{"formula": "gas-phase dissociative ionization e⁻ + VCl3(NHMe) → VCl2(NHMe) + Cl⁺ + 2 e⁻", "xc": "CCSD(T)//ωB97X-D3(BJ)", "remark": "not checked against measurements; some of this molecule's thresholds have a large triples correction", "thermochemical threshold energy at 0 K [eV]": 16.51}
{"formula": "bixbyite In2O3", "sg": "Ia-3, cubic", "case": "vacancy–Si defect pair (V_In–Si_In), charge -2, C1 symmetry, local vibrational mode: the 3rd highest of 4", "xc": "r²SCAN", "remark": "its lab check passed, but had no case like this", "isotope shift of the harmonic wavenumber (³⁰Si in place of ²⁸Si at the defect's Si) [cm-1]": -9.7}
{"formula": "monoclinic HfO2", "sg": "P21/c", "case": "Mg on Hf's site next to interstitial Cu, charge +2, spin 1/2, about C1 symmetry, nucleus: Mg with 7 O at 2.02 to 2.44 Å and 1 Cu at 2.49 Å, part of the defect, 2.15 Å from the atom with the most spin", "xc": "r2SCAN on HSE06 geometries", "quadrupole coupling eQVzz/h of ²⁵Mg [MHz]": 5.68, "net spin on the atom (in its Voronoi cell) [electrons]": -0.003}
{"formula": "W_Zn-H complex near the a-Al2O3/a-InGaZn4O7 interface", "case": "2.7 Å into the amorphous InGaZn4O7 from interface 1", "xc": "HSE06", "remark": "one site in one model; one charge is only metastable; includes a wider rearrangement of the stack; an unsure charge correction; not checked against measurements", "transition level above valence band of amorphous InGaZn4O7 (+5/+4) [eV]": 4.29}
{"formula": "amorphous In-Ga-Zn-O (In:Ga:Zn = 5:1:6)", "case": "Zn atom (bonded to 4 O; 2.04 Å from the defect) at an O vacancy (charge 0; the missing O was bonded to 2 In and 2 Zn; nearest metals In at 1.8 Å, In at 1.9 Å, Zn at 2.0 Å, Zn at 2.6 Å and Ga at 3.7 Å)", "xc": "r²SCAN", "remark": "not checked against measurements; a learned potential made the glass; with the core hole its sign may differ", "initial-state Zn 1s binding-energy shift (relative to its element's mean in the defect-free film) [eV]": 0.20, "initial-state Zn 1s binding-energy shift (relative to the same atom without the defect) [eV]": 0.28}
{"formula": "monoclinic ZrO2", "sg": "P21/c", "case": "Al on Zr's site next to Sr on Zr's site, charge -3, atom: O with 1 Al at 1.81 Å, 1 Zr at 2.02 Å and 1 Sr at 2.39 Å, 1.8 Å from the defect", "xc": "r²SCAN", "Bader charge of O (ground state) [e]": -1.44, "change in the Bader charge of O (from the perfect crystal) [e]": -0.14}
{"formula": "low-cristobalite SiO2(101) with 4.9 single silanol groups per square nanometre", "case": "reaction O-Ti(C5H5)(NMe2)2* + O3 → O-Ti(NMe2)2(C5H5O3)* (oxidant's insertion; following O-H* + TiCp(NMe2)3 → O-Ti(C5H5)(NMe2)2* + HNMe2; the grafted Ti is bonded to one O of the surface), 1.63 nm² cell", "xc": "r2SCAN+rVV10", "remark": "an electron probably moves on adsorption; the surface has already gained unpaired spins", "zero-point correction to the activation barrier (from the adsorbed state) [eV]": -0.01, "zero-point correction to the adsorption energy before reaction [eV]": 0.03}
{"formula": "extra Ti atom in OSG (SiCOH) in which one quarter of the bridges are CH2", "case": "charge +2, Fermi level at mid-gap, mean over cells' lowest sites", "xc": "HSE06 on r2SCAN geometries", "remark": "not checked against measurements; the glass is a bond-switching model", "solution energy (against a free Ti atom) [eV]": -2.28}